Relaxed structures from a DFT study of Zr on Si's site at the Frank partial of interstitial type in Si (Fd-3m)

They can include metastable forms and reference structures, such as a clean host or a free molecule. Learned potentials proposed many of the starting structures, and made any amorphous part.

The defect in the dipole's cell (Si623Zr, charge -2), relaxed in r2SCAN:
624
Lattice="20.0514 -20.3168 -0.0005 20.2121 20.3168 -0.0013 0 0 15.3992" pbc="T T T"
Si 25.345 -12.402 0.015
Si 25.361 -10.062 0.048
Si 18.632 -9.756 0.018
Si 14.096 -9.145 0.006
Si 20.884 -9.012 0.034
Si 14.132 -6.753 0.042
Si 27.795 2.933 0.024
Si 25.555 6.789 0.027
Si 18.81 9.019 0.032
Si 21.06 9.768 0.011
Si 14.344 12.394 0.019
Si 27.647 -9.539 0.09
Si 27.649 -7.163 0.098
Si 20.916 -6.66 0.069
Si 29.934 -6.663 0.072
Si 23.195 -5.975 0.085
Si 16.365 -5.888 0.063
Si 29.957 -4.308 0.098
Si 23.244 -3.598 0.119
Si 16.388 -3.509 0.111
Si 25.53 -2.887 0.137
Si 11.81 -2.8 0.117
Si 18.663 -2.735 0.116
Si 21.032 2.747 0.109
Si 23.304 3.529 0.096
Si 16.455 3.606 0.128
Si 23.328 5.908 0.051
Si 16.5 5.98 0.089
Si 9.775 6.558 0.123
Si 18.78 6.668 0.067
Si 12.043 7.133 0.108
Si 12.044 9.511 0.088
Si 14.328 10.05 0.052
Si 25.394 -0.461 0.179
Si 18.71 -0.363 0.177
Si 20.98 0.376 0.169
Si 14.169 2.897 0.158
Si 9.755 4.162 0.171
Si 14.182 0.48 0.273
Si 27.511 0.518 0.277
Si 11.924 -0.29 0.422
Si 8.304 -1.34 1.475
Si 6.016 -1.138 1.603
Si 31.35 1.343 1.63
Si 33.706 -1.139 1.724
Si 5.953 1.123 1.659
Si 33.634 1.12 1.676
Si 3.842 1.953 1.747
Si 22.087 18.346 1.74
Si 19.742 -19.148 1.764
Si 6.408 -4.772 1.841
Si 8.524 -3.635 1.842
Si 35.829 -1.948 1.771
Si 37.807 1.982 1.753
Si 22.144 16.003 1.838
Si 19.939 19.157 1.764
Si 24.109 -16.064 1.873
Si 17.541 -15.991 1.85
Si 19.738 -15.202 1.863
Si 26.435 -13.256 1.94
Si 13.043 -13.198 1.877
Si 19.736 -12.87 1.902
Si 15.232 -12.223 1.895
Si 21.973 -12.147 1.919
Si 15.251 -9.861 1.928
Si 10.798 -9.556 1.894
Si 17.484 -9.013 1.946
Si 10.873 -7.186 1.887
Si 33.337 -4.742 1.913
Si 35.63 -4.253 1.876
Zr 29.271 -0.648 1.87
Si 31.13 3.662 1.861
Si 6.355 4.737 1.897
Si 33.265 4.786 1.85
Si 28.817 7.22 1.891
Si 22.21 9.029 1.939
Si 28.896 9.589 1.891
Si 24.439 9.884 1.92
Si 17.717 12.151 1.918
Si 24.454 12.242 1.885
Si 19.953 12.88 1.896
Si 13.257 13.247 1.947
Si 26.64 13.217 1.866
Si 19.948 15.213 1.858
Si 28.738 -10.448 2.019
Si 21.999 -9.811 1.956
Si 24.277 -9.19 1.975
Si 31.008 -7.522 2.025
Si 24.307 -6.827 2.004
Si 17.514 -6.649 1.983
Si 26.586 -6.207 2.022
Si 12.979 -6.008 1.97
Si 19.778 -5.88 1.998
Si 26.662 -3.8 2.042
Si 12.981 -3.579 2.032
Si 19.819 -3.516 2.036
Si 29.006 -3.348 2.039
Si 22.107 -2.787 2.049
Si 15.236 -2.724 2.043
Si 24.46 2.74 2.024
Si 19.886 3.529 2.033
Si 26.704 3.626 2.015
Si 19.922 5.892 1.995
Si 26.708 6.049 1.958
Si 13.111 6.202 2.038
Si 22.184 6.666 1.975
Si 15.392 6.824 2.012
Si 8.69 7.491 2.033
Si 15.417 9.187 1.979
Si 17.694 9.816 1.955
Si 10.96 10.423 2.019
Si 22.125 -0.41 2.102
Si 24.39 0.345 2.146
Si 17.576 0.426 2.112
Si 17.6 2.801 2.055
Si 10.791 3.155 2.131
Si 13.072 3.798 2.074
Si 15.313 -0.332 2.17
Si 10.88 0.72 2.423
Si 8.829 -0.068 3.337
Si 5.039 -1.932 3.55
Si 7.152 1.594 3.579
Si 34.651 1.947 3.593
Si 20.755 -18.344 3.694
Si 32.51 -1.572 3.651
Si 2.883 -1.162 3.655
Si 36.84 -1.142 3.689
Si 30.885 0.199 3.68
Si 2.841 1.152 3.672
Si 36.805 1.175 3.668
Si 18.926 18.354 3.695
Si 20.818 -16 3.783
Si 23.037 -15.264 3.801
Si 16.44 -15.22 3.779
Si 23.067 -12.951 3.841
Si 16.406 -12.895 3.816
Si 18.624 -12.094 3.83
Si 11.944 -10.215 3.821
Si 9.722 -6.534 3.803
Si 5.201 -4.221 3.757
Si 9.75 -4.149 3.79
Si 32.249 -3.876 3.835
Si 7.439 3.879 3.819
Si 29.933 4.193 3.813
Si 34.479 4.24 3.767
Si 29.97 6.575 3.81
Si 32.095 7.74 3.807
Si 25.595 9.174 3.848
Si 27.75 10.246 3.817
Si 21.068 12.109 3.824
Si 27.811 12.607 3.796
Si 23.284 12.915 3.807
Si 16.624 12.954 3.841
Si 23.243 15.238 3.768
Si 16.653 15.268 3.803
Si 18.869 16.009 3.779
Si 25.349 -12.396 3.866
Si 25.367 -10.054 3.899
Si 18.637 -9.751 3.867
Si 27.652 -9.525 3.938
Si 14.099 -9.144 3.856
Si 20.89 -9.005 3.883
Si 27.656 -7.143 3.948
Si 14.133 -6.753 3.891
Si 20.927 -6.652 3.918
Si 23.21 -5.964 3.931
Si 16.366 -5.887 3.912
Si 27.896 2.844 3.941
Si 23.315 3.524 3.946
Si 23.333 5.904 3.903
Si 16.501 5.981 3.939
Si 18.78 6.668 3.917
Si 25.56 6.784 3.883
Si 18.81 9.02 3.882
Si 12.043 9.512 3.943
Si 21.06 9.767 3.861
Si 14.327 10.049 3.903
Si 14.344 12.392 3.871
Si 29.932 -6.604 3.981
Si 29.95 -4.227 4.013
Si 23.28 -3.584 3.958
Si 16.39 -3.509 3.96
Si 25.576 -2.867 3.971
Si 11.81 -2.8 3.967
Si 18.666 -2.734 3.964
Si 18.718 -0.364 4.028
Si 25.657 -0.439 4.038
Si 20.991 0.375 4.02
Si 21.04 2.746 3.96
Si 14.169 2.897 4.008
Si 16.455 3.606 3.978
Si 9.754 4.163 4.021
Si 9.774 6.558 3.974
Si 12.042 7.134 3.96
Si 27.997 0.346 4.068
Si 14.182 0.479 4.123
Si 11.923 -0.29 4.272
Si 8.301 -1.34 5.325
Si 6.013 -1.138 5.453
Si 5.949 1.123 5.51
Si 33.785 1.153 5.546
Si 31.536 1.463 5.521
Si 19.741 -19.145 5.616
Si 35.853 -1.952 5.619
Si 33.747 -1.112 5.566
Si 3.839 1.953 5.599
Si 37.806 1.985 5.609
Si 22.087 18.349 5.59
Si 19.939 19.159 5.615
Si 24.108 -16.063 5.723
Si 17.54 -15.987 5.7
Si 19.739 -15.2 5.712
Si 13.063 -13.174 5.731
Si 15.246 -12.208 5.747
Si 10.799 -9.558 5.746
Si 10.873 -7.187 5.738
Si 6.408 -4.772 5.691
Si 35.636 -4.253 5.728
Si 8.524 -3.634 5.692
Si 31.178 3.736 5.725
Si 6.354 4.737 5.747
Si 33.302 4.821 5.71
Si 28.819 7.219 5.745
Si 28.895 9.589 5.743
Si 24.454 12.242 5.735
Si 19.953 12.881 5.745
Si 26.64 13.217 5.717
Si 19.948 15.213 5.708
Si 22.143 16.006 5.687
Si 26.435 -13.254 5.79
Si 19.738 -12.867 5.751
Si 21.977 -12.142 5.768
Si 15.258 -9.851 5.778
Si 22.004 -9.806 5.805
Si 24.282 -9.18 5.825
Si 17.49 -9.006 5.796
Si 17.519 -6.644 5.832
Si 12.979 -6.01 5.82
Si 19.783 -5.876 5.845
Si 33.34 -4.735 5.755
Si 19.923 5.892 5.844
Si 26.715 6.038 5.81
Si 22.185 6.664 5.824
Si 22.211 9.027 5.789
Si 15.417 9.187 5.829
Si 17.693 9.817 5.804
Si 24.44 9.883 5.77
Si 17.717 12.152 5.768
Si 13.258 13.253 5.795
Si 28.739 -10.444 5.868
Si 31.011 -7.522 5.887
Si 24.313 -6.815 5.854
Si 26.595 -6.195 5.875
Si 26.643 -3.784 5.9
Si 12.981 -3.58 5.881
Si 19.829 -3.512 5.88
Si 28.921 -3.137 5.947
Si 22.121 -2.787 5.886
Si 15.236 -2.725 5.892
Si 22.171 -0.412 5.93
Si 24.457 0.336 5.946
Si 24.478 2.734 5.87
Si 17.602 2.8 5.903
Si 19.888 3.528 5.881
Si 26.722 3.61 5.859
Si 13.07 3.799 5.923
Si 13.11 6.203 5.888
Si 15.39 6.825 5.861
Si 8.689 7.494 5.883
Si 10.961 10.423 5.876
Si 15.314 -0.334 6.018
Si 17.578 0.425 5.959
Si 10.79 3.155 5.98
Si 28.842 -0.674 6.196
Si 10.878 0.72 6.272
Si 8.827 -0.067 7.186
Si 30.858 0.081 7.252
Si 5.036 -1.93 7.401
Si 7.151 1.594 7.429
Si 32.537 -1.58 7.478
Si 2.88 -1.161 7.508
Si 36.847 -1.142 7.544
Si 2.837 1.153 7.525
Si 36.843 1.173 7.547
Si 34.704 1.959 7.489
Si 18.932 18.352 7.549
Si 20.749 -18.343 7.55
Si 20.816 -15.999 7.634
Si 16.452 -15.214 7.635
Si 5.201 -4.22 7.607
Si 9.749 -4.149 7.639
Si 34.496 4.249 7.63
Si 27.811 12.607 7.647
Si 23.242 15.242 7.616
Si 18.872 16.009 7.631
Si 23.036 -15.263 7.65
Si 16.412 -12.891 7.669
Si 23.068 -12.949 7.691
Si 25.35 -12.393 7.715
Si 18.628 -12.091 7.681
Si 11.945 -10.215 7.673
Si 25.369 -10.049 7.748
Si 18.638 -9.75 7.717
Si 14.099 -9.143 7.706
Si 20.889 -9.007 7.733
Si 14.134 -6.752 7.742
Si 9.722 -6.535 7.653
Si 32.254 -3.873 7.675
Si 7.439 3.88 7.668
Si 29.934 4.192 7.665
Si 29.967 6.573 7.666
Si 25.563 6.779 7.731
Si 32.095 7.74 7.658
Si 18.809 9.02 7.73
Si 25.596 9.171 7.698
Si 21.059 9.769 7.708
Si 27.75 10.245 7.669
Si 21.068 12.111 7.673
Si 14.345 12.396 7.719
Si 23.282 12.92 7.653
Si 16.625 12.954 7.692
Si 16.655 15.269 7.656
Si 27.656 -9.521 7.789
Si 27.657 -7.138 7.799
Si 20.922 -6.656 7.768
Si 29.923 -6.559 7.811
Si 23.203 -5.97 7.782
Si 16.368 -5.886 7.761
Si 29.939 -4.158 7.846
Si 23.253 -3.594 7.815
Si 16.392 -3.508 7.807
Si 25.54 -2.887 7.835
Si 11.81 -2.801 7.816
Si 18.671 -2.734 7.809
Si 21.043 2.745 7.806
Si 27.886 2.82 7.795
Si 23.319 3.519 7.789
Si 16.453 3.605 7.824
Si 23.335 5.901 7.75
Si 16.5 5.98 7.787
Si 9.774 6.559 7.823
Si 18.778 6.669 7.764
Si 12.042 7.133 7.811
Si 12.044 9.512 7.795
Si 14.327 10.052 7.752
Si 25.533 -0.467 7.934
Si 18.73 -0.364 7.868
Si 21.012 0.373 7.851
Si 14.168 2.894 7.855
Si 9.754 4.163 7.871
Si 14.178 0.477 7.968
Si 11.921 -0.291 8.119
Si 27.792 0.3 8.078
Si 8.302 -1.339 9.174
Si 31.375 1.351 9.242
Si 6.014 -1.138 9.303
Si 33.734 -1.111 9.406
Si 5.949 1.123 9.36
Si 33.664 1.151 9.353
Si 3.839 1.953 9.45
Si 22.087 18.347 9.445
Si 19.75 -19.147 9.483
Si 6.408 -4.771 9.541
Si 8.524 -3.633 9.541
Si 35.842 -1.946 9.467
Si 37.819 1.985 9.485
Si 22.146 16.005 9.538
Si 19.938 19.158 9.473
Si 24.108 -16.063 9.573
Si 17.545 -15.988 9.555
Si 19.742 -15.2 9.566
Si 26.436 -13.253 9.639
Si 13.052 -13.193 9.58
Si 19.739 -12.868 9.603
Si 15.238 -12.218 9.596
Si 21.976 -12.144 9.619
Si 15.253 -9.858 9.629
Si 10.798 -9.556 9.596
Si 17.486 -9.011 9.645
Si 10.873 -7.186 9.588
Si 33.334 -4.735 9.602
Si 35.63 -4.248 9.576
Si 31.165 3.656 9.559
Si 6.354 4.738 9.597
Si 33.281 4.795 9.559
Si 28.818 7.22 9.597
Si 22.208 9.03 9.634
Si 28.896 9.59 9.595
Si 24.434 9.894 9.611
Si 17.719 12.151 9.617
Si 24.452 12.249 9.58
Si 19.955 12.88 9.596
Si 26.64 13.219 9.566
Si 13.257 13.255 9.642
Si 19.951 15.213 9.558
Si 28.739 -10.443 9.717
Si 22.002 -9.808 9.656
Si 24.28 -9.184 9.675
Si 31.003 -7.497 9.722
Si 24.306 -6.82 9.705
Si 17.514 -6.649 9.682
Si 26.588 -6.204 9.727
Si 12.979 -6.009 9.67
Si 19.777 -5.881 9.696
Si 12.981 -3.58 9.73
Si 19.815 -3.517 9.733
Si 22.103 -2.792 9.743
Si 15.236 -2.725 9.739
Si 24.462 2.738 9.726
Si 17.597 2.8 9.749
Si 19.882 3.529 9.723
Si 26.714 3.598 9.71
Si 19.919 5.893 9.689
Si 26.715 6.034 9.659
Si 13.112 6.196 9.734
Si 22.18 6.667 9.667
Si 15.392 6.823 9.709
Si 8.69 7.494 9.732
Si 15.419 9.185 9.676
Si 17.695 9.815 9.653
Si 10.956 10.438 9.717
Si 26.626 -3.796 9.756
Si 28.906 -3.153 9.813
Si 22.129 -0.416 9.794
Si 24.396 0.345 9.833
Si 17.572 0.425 9.795
Si 10.791 3.154 9.829
Si 13.072 3.794 9.771
Si 15.311 -0.334 9.861
Si 28.81 -0.712 10.108
Si 10.88 0.718 10.121
Si 8.83 -0.068 11.036
Si 30.835 0.065 11.099
Si 5.039 -1.932 11.252
Si 32.522 -1.59 11.32
Si 7.154 1.593 11.277
Si 34.612 1.937 11.313
Si 20.76 -18.344 11.408
Si 2.884 -1.162 11.359
Si 36.829 -1.142 11.397
Si 2.845 1.151 11.379
Si 36.776 1.172 11.385
Si 18.919 18.354 11.402
Si 20.819 -16 11.486
Si 23.037 -15.264 11.501
Si 16.44 -15.224 11.484
Si 16.403 -12.899 11.518
Si 23.067 -12.95 11.541
Si 18.621 -12.097 11.531
Si 11.945 -10.218 11.522
Si 9.722 -6.532 11.502
Si 5.202 -4.221 11.458
Si 9.751 -4.148 11.489
Si 32.247 -3.883 11.526
Si 7.44 3.879 11.517
Si 29.935 4.172 11.501
Si 34.48 4.234 11.477
Si 29.973 6.56 11.509
Si 32.093 7.737 11.505
Si 25.589 9.189 11.535
Si 27.748 10.251 11.516
Si 21.069 12.109 11.524
Si 27.811 12.611 11.496
Si 23.284 12.917 11.506
Si 16.626 12.953 11.539
Si 23.243 15.239 11.469
Si 16.656 15.268 11.5
Si 18.87 16.009 11.479
Si 25.349 -12.395 11.565
Si 25.367 -10.052 11.599
Si 18.632 -9.755 11.567
Si 27.654 -9.527 11.639
Si 14.097 -9.145 11.556
Si 20.884 -9.012 11.583
Si 27.653 -7.145 11.649
Si 14.132 -6.754 11.591
Si 20.915 -6.661 11.618
Si 23.196 -5.977 11.634
Si 16.364 -5.889 11.611
Si 23.293 3.531 11.633
Si 23.323 5.911 11.595
Si 16.501 5.98 11.637
Si 18.78 6.668 11.614
Si 25.545 6.806 11.559
Si 18.81 9.019 11.581
Si 12.046 9.502 11.628
Si 21.06 9.767 11.559
Si 14.329 10.047 11.598
Si 14.347 12.39 11.563
Si 29.919 -6.568 11.662
Si 29.931 -4.165 11.709
Si 23.24 -3.601 11.667
Si 16.386 -3.511 11.658
Si 25.526 -2.895 11.69
Si 11.811 -2.8 11.666
Si 18.66 -2.736 11.661
Si 18.696 -0.366 11.714
Si 20.957 0.376 11.695
Si 21.024 2.748 11.651
Si 27.874 2.828 11.655
Si 14.17 2.895 11.706
Si 16.455 3.605 11.674
Si 9.754 4.161 11.72
Si 9.775 6.556 11.672
Si 12.044 7.127 11.652
Si 25.504 -0.474 11.797
Si 14.184 0.478 11.819
Si 11.925 -0.29 11.969
Si 27.763 0.301 11.961
Si 8.305 -1.339 13.024
Si 31.325 1.341 13.108
Si 6.017 -1.138 13.153
Si 5.957 1.123 13.211
Si 33.622 1.141 13.221
Si 19.727 -19.147 13.322
Si 35.821 -1.948 13.322
Si 33.704 -1.121 13.262
Si 3.848 1.952 13.3
Si 37.787 1.98 13.317
Si 22.085 18.347 13.293
Si 19.936 19.157 13.319
Si 24.109 -16.064 13.423
Si 17.538 -15.992 13.403
Si 19.736 -15.204 13.414
Si 13.046 -13.198 13.429
Si 15.233 -12.222 13.446
Si 10.798 -9.555 13.443
Si 10.873 -7.185 13.437
Si 6.409 -4.771 13.391
Si 33.344 -4.75 13.443
Si 35.635 -4.254 13.422
Si 8.525 -3.634 13.391
Si 31.151 3.654 13.413
Si 6.355 4.736 13.446
Si 33.274 4.788 13.408
Si 28.817 7.221 13.435
Si 28.897 9.59 13.439
Si 24.454 12.243 13.434
Si 19.953 12.88 13.446
Si 26.64 13.218 13.416
Si 19.948 15.213 13.408
Si 22.143 16.004 13.388
Si 26.435 -13.257 13.489
Si 19.734 -12.871 13.452
Si 21.973 -12.148 13.469
Si 15.251 -9.861 13.478
Si 21.998 -9.812 13.505
Si 24.276 -9.189 13.526
Si 17.483 -9.014 13.495
Si 31.016 -7.55 13.544
Si 17.51 -6.652 13.532
Si 12.979 -6.008 13.52
Si 19.772 -5.884 13.547
Si 26.658 3.679 13.508
Si 19.92 5.893 13.543
Si 26.691 6.082 13.481
Si 22.181 6.667 13.522
Si 22.209 9.029 13.487
Si 15.418 9.187 13.527
Si 17.694 9.815 13.503
Si 24.438 9.885 13.466
Si 17.718 12.151 13.467
Si 13.261 13.24 13.487
Si 28.738 -10.451 13.566
Si 24.301 -6.826 13.556
Si 26.583 -6.216 13.578
Si 26.613 -3.808 13.607
Si 12.981 -3.579 13.581
Si 19.809 -3.521 13.584
Si 22.093 -2.794 13.594
Si 15.235 -2.724 13.592
Si 22.07 -0.418 13.623
Si 24.305 0.351 13.645
Si 24.432 2.749 13.561
Si 17.598 2.801 13.603
Si 19.882 3.529 13.58
Si 13.072 3.797 13.622
Si 13.111 6.202 13.585
Si 15.392 6.824 13.56
Si 8.689 7.489 13.582
Si 10.963 10.404 13.551
Si 28.892 -3.179 13.682
Si 15.312 -0.333 13.718
Si 17.574 0.426 13.657
Si 10.792 3.155 13.68
Si 28.742 -0.722 14.017
Si 10.883 0.719 13.971
Si 8.833 -0.069 14.886
Si 30.826 0.016 14.977
Si 5.04 -1.932 15.1
Si 7.157 1.594 15.13
Si 20.754 -18.345 15.243
Si 32.52 -1.634 15.196
Si 2.884 -1.163 15.206
Si 36.827 -1.144 15.243
Si 2.841 1.151 15.221
Si 36.773 1.171 15.233
Si 34.605 1.934 15.165
Si 18.918 18.354 15.247
Si 20.817 -16.002 15.333
Si 16.438 -15.226 15.332
Si 5.202 -4.221 15.307
Si 9.751 -4.149 15.339
Si 29.913 4.181 15.342
Si 34.477 4.231 15.324
Si 27.812 12.607 15.345
Si 23.243 15.238 15.318
Si 18.868 16.009 15.329
Si 23.035 -15.267 15.35
Si 23.064 -12.954 15.39
Si 16.401 -12.901 15.367
Si 18.62 -12.098 15.38
Si 11.943 -10.216 15.37
Si 9.722 -6.534 15.352
Si 32.253 -3.929 15.369
Si 7.441 3.88 15.368
Si 29.964 6.566 15.356
Si 32.088 7.738 15.353
Si 25.594 9.176 15.395
Si 27.749 10.246 15.365
Si 21.068 12.109 15.374
Si 23.284 12.916 15.356
Si 16.624 12.954 15.39
Si 16.652 15.269 15.352
